Calculated properties

formula; symmetry; system; theory; remark; result; measured
BeS; P63/mmc, No. 194; -; PBEsol; -; volume 12.0 Å^3/atom; -
Ba2FeNbO6; P4/mmm, No. 123; -; PBEsol; not the ground state; volume 13.0 Å^3/atom; -
ScGaZnO4; R3m, No. 160; -; r2SCAN; doubtful; direction-averaged hole mass mh (harmonic mean) 1.364 m_e; -
Re2SSe3; -; sheet; rSCAN; doubtful; E_vac − EF 4.63 eV; -
AsAl2BN4; Cm, No. 8; pressurized to 6 GPa; PBEsol; -; "cell parameter a 10.77 Å; cell parameter along the b axis 2.816 Å; cell length c 4.851 Å; density 4.433 g cm⁻³; average nearest-neighbor distance 1.749 Å; shortest bond length from Al to its first coordination sphere 1.843 Å"; -
CdIn2Se4; P-42m; +0.5% biaxial strain in the (001) plane; PBEsol; -; electron effective mass m* 0.11 m_e; unstrained CdIn2Se4 (α, P-42m): electron mass = 0.15 m_e (300 K, thermoelectric power)
double perovskite Ca2TiSiO6; -; (001) biaxial strain, ε = +4.5%; rigid-ion Morse (force field); -; "energy relative to the unstrained structure 28.91 meV/atom; mean in-plane stress (negative in compression) 9.247 GPa"; -
GeSb2Se2Te2; -; two-dimensional (2D) nanosheet, uniaxial Δa/a0 = +2.25%, with a the shortest lattice vector; PBEsol; -; "average nearest-neighbor distance 2.828 Å; out-of-plane distance between the outermost atoms 10.65 Å; shortest bond length from Se to its first coordination sphere 2.611 Å; distance from Se to its farthest first-shell neighbor 2.800 Å; resulting in-plane strain in the transverse direction -0.647 %"; -
ordered Sc0.5In0.5N; R-3m, No. 166; +3% [1-100] uniaxial strain; PET-MAD-S 1.6 (machine-learned potential); -; "energy relative to the unstrained structure 10.25 meV/atom; uniaxial stress (tension positive) 8.938 GPa"; -
NaYF4; R-3m, No. 166; -; HSE06@PBE; -; calculated direct gap Eg,dir 8.835 eV; -
BaPbZr2O6; I-42m, No. 121; -; PBEsol; -; calculated direct gap Eg,dir 3.416 eV; -
B2 MgLi; Pm-3m; -; PET-OMat-S (machine-learned potential); without LO-TO splitting; highest-frequency Γ mode without LO–TO splitting 319 cm⁻¹; -
NbN; Fm-3m; -; PET-OMAD-S (machine-learned potential); -; formation energy per atom -1.18 eV per atom; NbN (ε, hexagonal, P63/mmc): formation enthalpy = -236.6 kJ/mol
GeF2; P42/mnm, No. 136; -; rev-vdW-DF2; -; formation energy per atom -2.04 eV per atom; GeF2 (P212121): formation enthalpy = -157.35 kcal/mol (298 K)
SrHfNi2Sb2; R3m; -; SevenNet-0 (machine-learned potential); -; bulk modulus B 70 GPa; -
CaC6; Pm-3m, No. 221; -; PBEsol; -; calculated energy band gap 0.00 eV; CaC6 (R-3m): band gap = 0 eV (a metal, no gap)
LiCaMg2; P4/mmm; +3.6% biaxial strain in the (001) plane; PBEsol; -; "DOS near EF (about ±0.2 eV) 0.590 states/eV per atom; mean in-plane stress (negative in compression) 1.258 GPa"; -
ordered Cd0.5Hg0.25Zn0.25S; P3m1, No. 156; -; r2SCAN; -; "cell parameter a 4.068 Å; cell length c 13.45 Å; density 5.332 g cm⁻³; average nearest-neighbor distance 2.470 Å; shortest bond length from Cd to its first coordination sphere 2.525 Å; distance from Cd to its farthest first-shell neighbor 2.534 Å"; -
KAsO2; R-3m, No. 166; -; PW91; -; direction-averaged hole mass mh (harmonic mean) 1.984 m_e; -
ordered W0.6Mo0.4Si2; C2/m, No. 12; -; SevenNet-0 (machine-learned potential); without LO-TO splitting; highest-frequency Γ mode without LO–TO splitting 351 cm⁻¹; -
InCuGa2O4; P-6m2, No. 187; -; LDA; -; formation energy per atom -1.61 eV per atom; -
ScBN2; R3m; -; PET-MAD-S 1.6 (machine-learned potential); -; formation energy per atom -0.81 eV per atom; -
HfCrFe2; P4/mmm; -3.6% uniaxial strain along [001], other dimensions held; PBE; -; "DOS near EF (about ±0.2 eV) 1.226 states/eV per atom; Fermi-surface average of vF 1.911 10⁵ m/s; energy relative to the unstrained structure 19.24 meV/atom; uniaxial stress (tension positive) -12.19 GPa"; -
Zr3Nb3C2N4; P4mm, No. 99; (001) biaxial strain, ε = +1.5%; PBE; -; calculated energy band gap 0.00 eV; -
Cu2CoGa; Fm-3m; -; r2SCAN; -; net magnetization 0.35 μ_B/atom; -
ordered Ga0.4Al0.6P0.6As0.4; R3m, No. 160; (0001) biaxial strain, ε = +1.5%; GFN1-xTB (tight binding); -; volume 22.6 Å^3/atom; -
MgPbO2; P4mm, No. 99; -; LDA (VWN); -; direction-averaged hole mass mh (harmonic mean) 1.139 m_e; -
MgSiAs2; P3m1, No. 156; -; PET-OMat-S (machine-learned potential); -; lowest zone-center optical phonon frequency (negative if imaginary) 63.75 cm⁻¹; -
TiNbB4; P6/mmm; -; r2SCAN; -; "DOS near EF (about ±0.2 eV) 0.235 states/eV per atom; Hill shear modulus 249.6 GPa; aggregate Young's modulus Y (VRH) 576.4 GPa; C11 657.8 GPa; C12 89.49 GPa; C13 140.1 GPa"; -
CdZnSnO4; Pmma, No. 51; -1.5% [001] uniaxial strain; PBEsol; -; "cell parameter a 6.205 Å; cell parameter along the b axis 3.284 Å; cell length c 8.816 Å; density 6.664 g cm⁻³; average nearest-neighbor distance 2.030 Å; shortest bond length from Sn to its first coordination sphere 1.979 Å"; -
MgSiO3; C2/m; -; SevenNet-0 (machine-learned potential); -; lowest zone-center optical phonon frequency (negative if imaginary) 135.7 cm⁻¹; -
SrPbZr2O6; Pmm2, No. 25; -; MACE-MPA-0 (machine-learned potential); -; volume 15.1 Å^3/atom; -